Computed values

Formula, Symmetry, System, Theory, Result
BaSr2Ti3O9, P4/mmm, -, HSE06, calculated smallest direct gap 3.444 eV
Ta3Ni4Cu, Pmmm, -, PBEsol, volume 13 Å³ per atom
FeSn4, P4/mcc, +0.5% biaxial strain in the (001) plane, PBEsol, lattice constant a 6.143 Å; lattice constant c 5.859 Å; density 7.972 g/cm³; mean distance to the nearest neighbour 2.672 Å; shortest distance from Sn to its first shell of neighbours 2.672 Å; longest distance from Sn to its first shell of neighbours 2.672 Å
Pd2In3, P-3m1, -2% biaxial strain in the (10-10) plane, PET-OMAD-S (machine-learned potential), volume 19 Å³ per atom
Co4AgTi5, P4/mmm, -, PET-OMat-S (machine-learned potential), bulk modulus 139 GPa
Al5GaN5As, P1, +1.2% biaxial strain in the (001) plane, HSE06, volume 12 Å³ per atom
ordered Pb2SnS1.5Se1.5, Cm, "-1.5% biaxial strain in the (100) plane, other dimensions held", r2SCANh+SOC, calculated smallest direct gap 0.445 eV
Pb3ZrTiSnO9, Cm, "-1.5% biaxial strain in the (010) plane, other dimensions held", PET-OMAD-S (machine-learned potential), "energy relative to the unstrained cell 5.127 meV/atom; mean in-plane stress, positive in tension -4.248 GPa"
C2I4O2Pt2, C2/c, at 2 GPa, PET-OMat-S+D3(BJ) (machine-learned potential), volume 24 Å³ per atom
Rh3Sn4, R-3m, -, PBEsol+SOC, density of states within about 0.2 eV of the Fermi level 0.789 states/eV per atom
Lu3CP, Cmcm, on the lattice of Sc3CP, PBEsol, elastic Debye temperature 327.7 K
K2PdCu2Cl8, C2/m, -, r2SCANh, calculated band gap 1.7 eV